Calculated properties

r²SCAN+rVV10 predicts that the (010) facet of UTe4Br5 (#2) (outermost layer Br, subsurface Br and Te) has a μ_loc (topmost U atoms) of 1.94 Bohr magnetons. DFT (r2SCAN) gives the (100) facet of MgVRhIr (#99) (outermost layer half a layer of RhIr, subsurface MgV) a μ_loc (topmost V atoms) of 0.10 Bohr magnetons. r²SCAN+U predicts that the (10-1) facet of RbMnF4·H2O (#15) (outermost layer H, subsurface HO) has a μ_loc (topmost Mn atoms) of 3.25 Bohr magnetons. DFT (r2SCAN) predicts that the (10-10) facet of TiNb4S8 (#194) (outermost layer half a layer of Nb, subsurface 2 S, 2 S, TiNb2, 2 S, 2 S, 2 Nb and 2 S) has a μ_loc (topmost Ti atoms) of 0.12 Bohr magnetons. r²SCAN+U predicts that the (011) surface of Mn3(AsO4)2 (P21/c) (ending in half a plane of O over Mn, half a plane of O and As) has a μ_loc (topmost Mn atoms) of 4.00 Bohr magnetons. DFT (r2SCAN) predicts that the (011) facet of Ag(AsF6)F (#62) (outermost layer F, subsurface F) has a μ_loc (topmost Ag atoms) of 0.46 Bohr magnetons. r²SCAN+U predicts that the (101) facet of NiV2Te2O10 (#2) (outermost layer O, subsurface half a layer of Te and O) has a μ_loc (topmost Ni atoms) of 1.66 Bohr magnetons. DFT (r2SCAN) predicts that the (001) surface of Eu2Rh5B4 (Fmmm) (ending in half a plane of Rh over Eu) has a μ_loc (topmost Eu atoms) of 6.73 Bohr magnetons. r²SCAN+U predicts that the (10-10) facet of SrCaVF6 (#163) (outermost layer Ca (out of CaVF2), subsurface 2 F, VF2 (out of CaVF2) and 2 F) has a μ_loc (topmost V atoms) of 2.26 Bohr magnetons. r²SCAN+U predicts that the (10-11) surface of SrNi2F6 (P-31m) (ending in F over F and Ni) has a μ_loc (topmost Ni atoms) of 1.71 Bohr magnetons. DFT (r2SCAN) gives the (20-1) facet of Ca2NiRuO6 (#12) (outermost layer half a layer of O, subsurface half a layer of Ru, half a layer of O and Ca) a μ_loc (topmost Ru atoms) of 0.76 Bohr magnetons. r²SCAN+U gives the (112) facet of MnCrO4 (#63) (outermost layer O, subsurface O, O and CrO) a μ_loc (topmost Cr atoms) of 0.20 Bohr magnetons and a μ_loc (topmost Mn atoms) of 4.00 Bohr magnetons. DFT (r2SCAN) predicts that the (110) facet of Ti5CuSb2 (#140) (outermost layer half a layer of Ti2Sb2, subsurface 2 Ti) has a μ_loc (topmost Ti atoms) of 0.03 Bohr magnetons. r²SCAN+U gives the (010) facet of Ca2CrNbO6 (#14) (outermost layer 2 O, subsurface Ca) a μ_loc (topmost Cr atoms) of 2.21 Bohr magnetons. DFT (r2SCAN) gives the (110) surface of B20 FeGe (P213) (ending in Ge over Ge and Fe) a μ_loc (topmost Fe atoms) of 2.68 Bohr magnetons. DFT (r2SCAN) predicts that the (001) facet of Mg3MoN3 (#63) (outermost layer Mg3MoN3, subsurface Mg3MoN3) has a μ_loc (topmost Mo atoms) of 0.36 Bohr magnetons. r²SCAN+U gives the (001) facet of α-FeSO4 (outermost layer half a layer of Fe, subsurface O) a μ_loc (topmost Fe atoms) of 3.32 Bohr magnetons. DFT (r2SCAN) predicts that the (110) surface of EuTl3 (Pm-3m) (ending in half a plane of Tl over EuTl) has a μ_loc (topmost Eu atoms) of 6.98 Bohr magnetons. DFT (r2SCAN) gives the (0001) facet of UCuGa (#194) (outermost layer half a layer of U, subsurface CuGa) a μ_loc (topmost U atoms) of 2.80 Bohr magnetons. DFT (r2SCAN) predicts that the (100) facet of V4MoSb4 (#87) (outermost layer Sb, subsurface V) has a μ_loc (topmost V atoms) of 1.65 Bohr magnetons and a μ_loc (topmost Mo atoms) of 0.63 Bohr magnetons. DFT (r2SCAN) predicts that the (110) facet of Ru2FeAl (#225) (outermost layer Ru2FeAl, subsurface Ru2FeAl) has a μ_loc (topmost Fe atoms) of 3.24 Bohr magnetons. DFT (r2SCAN) gives the (101) facet of ZnMnCrS4 (#74) (outermost layer half a layer of Mn, subsurface Zn) a μ_loc (topmost Mn atoms) of 4.11 Bohr magnetons and a μ_loc (topmost Cr atoms) of 2.75 Bohr magnetons. DFT (r2SCAN) gives the (100) surface of CuIrO4 (Cmmm) (ending in O over CuIrO2) a μ_loc (topmost Cu atoms) of 0.53 Bohr magnetons and a μ_loc (topmost Ir atoms) of 0.20 Bohr magnetons. r²SCAN+U gives the (010) facet of AgFeV2O7 (#2) (outermost layer O, subsurface AgFeO2, O and O) a μ_loc (topmost Fe atoms) of 3.87 Bohr magnetons. r²SCAN+U gives the (001) facet of orthorhombic CrVO4 (#63) (outermost layer half a layer of Cr, subsurface O) a μ_loc (topmost Cr atoms) of 2.28 Bohr magnetons. DFT (r2SCAN) gives the (110) facet of GdVO4 (#141) (outermost layer 2 O, subsurface GdV) a μ_loc (topmost Gd atoms) of 6.85 Bohr magnetons. DFT (r2SCAN) predicts that the (100) facet of MnPt3O6 (#65) (outermost layer half a layer of Pt, subsurface 2 O) has a μ_loc (topmost Mn atoms) of 3.84 Bohr magnetons. DFT (r2SCAN) predicts that the (01-12) surface of MnCo2Al4 (R-3m) (ending in half a plane of Mn over Al) has a μ_loc (topmost Mn atoms) of 3.86 Bohr magnetons. DFT (r2SCAN) gives the (01-12) facet of Cr5Al2C3 (#166) (outermost layer Al, subsurface Cr, Cr, C and CrC) a μ_loc (topmost Cr atoms) of 1.99 Bohr magnetons. r²SCAN+rVV10 predicts that the (10-17) surface of TlGdTe2 (R-3m) (ending in half a plane of Tl over Te) has a μ_loc (topmost Gd atoms) of 7.03 Bohr magnetons. DFT (r2SCAN) gives the (001) facet of Fe2Co3Ni2 (#12) (outermost layer Co, subsurface Ni) a μ_loc (topmost Co atoms) of 2.10 Bohr magnetons, a μ_loc (topmost Ni atoms) of 0.83 Bohr magnetons and a μ_loc (topmost Fe atoms) of 3.03 Bohr magnetons. r²SCAN+U predicts that the (010) facet of SrCaMn2O6 (#26) (outermost layer 2 O, subsurface O) has a μ_loc (topmost Mn atoms) of 2.33 Bohr magnetons.